Computed values

At the PBEsol level, Sr$_2$HfTiO$_6$ (I4/m, No. 87) shows a lattice parameter along the a axis of 5.610 Å and a lattice constant c of 8.067 Å.